DFT results

## Al$_{4}$Mn$_{8}$TiTa$_{3}$ in #221
PET-OMat-S (machine-learned potential) results
atomic volume: 13 Å3/atom

## Ga5ScN6 in Pmm2
GFN1-xTB (tight binding) results
atomic volume: 12 Å3/atom